DFT (r2SCAN) run on strontium aluminum phosphide Sr3Al2P4 (C2/c, #15), at 300 K finished: intragrain lattice thermal conductivity along a for a grain size of 100 nm = 1.6 W/m-K, grain-interior phonon thermal conductivity parallel to b at 100 nm grain size = 1.7 W/m-K, intragranular κ_lat along the c axis (grain size 100 nm) = 1.4 W/m-K
DFT (r2SCAN) run on cobalt manganese sulfide CoMn2S4 (C2/m, #12), at 300 K (remark: metallic, and in good metals electrons carry most of the heat; the lattice part leaves out scattering by electrons, so may be too high) finished: intragrain lattice thermal conductivity along a for a grain size of 100 nm = 1.1 W/m-K, grain-interior phonon thermal conductivity parallel to b at 100 nm grain size = 1.7 W/m-K, intragranular κ_lat along the c axis (grain size 100 nm) = 1.3 W/m-K
DFT (r2SCAN) run on Cu2CoSnSe4 (I-42m), at 300 K finished: intragrain lattice thermal conductivity along a for a grain size of 100 nm = 3.6 W/m-K, grain-interior phonon thermal conductivity parallel to b at 100 nm grain size = 3.6 W/m-K, intragranular κ_lat along the c axis (grain size 100 nm) = 2.7 W/m-K
DFT (r2SCAN) run on Ge1 Na2 O3 (Cmc21, #36), at 600 K finished: intragrain lattice thermal conductivity along a for a grain size of 100 nm = 1.9 W/m-K, grain-interior phonon thermal conductivity parallel to b at 100 nm grain size = 2.0 W/m-K, intragranular κ_lat along the c axis (grain size 100 nm) = 2.6 W/m-K